Computed values

formula  symmetry  case  functional  remark  result
gaseous isoprene  -  name: 2-methyl-1,3-butadiene  binary-encounter-Bethe (BEB) theory on G0W0 levels//ωB97X-D3(BJ)  not checked against measurements  electron-impact total ionization cross section (TICS) at 70 eV 13.3 Å²; electron-impact total ionization cross section (TICS) at 100 eV 12.8 Å²; electron-impact total ionization cross section (TICS) at 200 eV 10.0 Å²; electron-impact total ionization cross section (TICS) at 500 eV 5.83 Å²; electron-impact total ionization cross section (TICS) at 1000 eV 3.52 Å²
the reaction SiCl2I* → SiCl2* + I* on Ni/Si-terminated NiSi(010) (axes b < a < c)  -  -  rev-vdW-DF2  this method missed its lab check  activation barrier relative to the adsorbed reactant 0.08 eV
reaction Ir(EtCp)(chd)* → Ir(EtCp)* + chd* on Ir(211) precovered with 5.5 H per nm²  -  1.82 nm² cell, chd: 1,3-cyclohexadiene  rev-vdW-DF2  this method missed its lab check on clean surfaces' barriers; DFT didn't follow the whole path; the saddle is mainly another motion than the bond's breaking  TS energy vs. gas-phase reactant -2.07 eV
rutile TiO2  P4_2/mnm  vanadium on the Ti site, charge 0, spin 1/2, about C2v symmetry, nucleus: O with 3 Ti at 1.93 to 2.00 Å, 5.45 Å from the atom with the most spin, mean of 4 alike  r2SCAN on HSE06 geometries  its structure isn't quite that of the measured centre; in a test radical the isotropic part was over 25% off the all-electron value  ¹⁷O isotropic hyperfine coupling constant -1.24 MHz; A_dip(¹⁷O) (A∥ = A_iso + 2A_dip) 0.00 MHz
a-In–Ga–Zn–O with cation ratio In:Ga:Zn = 1:3:2  -  O atom (bonded to 2 Ga and 1 Zn; to 1 Ga and 2 Zn without the defect; 2.62 Å from the defect) at an O vacancy with one H 2.1 Å away (charge -1; as H on metal; the missing O was bonded to 1 In, 1 Ga and 1 Zn; the metals nearest to the vacant site are Zn at 1.5 Å, Ga at 1.6 Å, In at 2.4 Å, Ga at 3.1 Å and Zn at 3.3 Å)  HSE06 on r2SCAN geometries  such values missed their lab check; a learned potential made the glass; the structure isn't a minimum in HSE06; metals trap two of the electrons, and in HSE06 such forms are almost never as stable as charge +1  ¹⁷O quadrupole coupling C_Q (eQV_zz/h) 5.81 MHz
MoP  P-6m2  (11-20) surface, WC-type structure, 16.2 Å slab, relaxed in the 1×1 cell, cut between atomic planes 1.62 Å apart, with Mo and P outermost on both sides, for the P atom 1.76 Å below the outermost atom  r²SCAN  r2SCAN probably overstates the clean faces' magnetism; may depend on the slab's thickness  outward relaxation relative to the bulk-terminated position 0.01 angstrom; magnitude of the lateral shift from the unrelaxed bulk position 0.03 angstrom; q_Bader -0.82 e; closest P-Mo contact 2.397 angstrom; local magnetic moment 0.02 μB
Nb7B4C4  Immm  r2SCAN structure, axes a < b < c  HSE06 + Boltzmann transport with a constant mean free path  not checked against measurements  Δρ⊥/ρ0 (orbital, averaged over three axes, Bλ = 100 T·nm) 3.8 %; Δρ⊥/ρ0 (orbital, averaged over three axes, Bλ = 1000 T·nm) 92 %; three-axis-averaged longitudinal orbital magnetoresistance at Bλ = 100 T·nm 2.0 %; three-axis-averaged longitudinal orbital magnetoresistance at Bλ = 1000 T·nm 25 %
amorphous Hf41Si11N48 with one Hf atom replaced by Pd  -  mean value over the sites sampled  r²SCAN  not checked against measurements; a learned potential made the glass; other atoms move most in some hops; some hops don't start from their lowest state; sites were chosen for an easy hop of the host's atom  ΔE‡ for the hop into a neighboring Hf vacancy 1.05 eV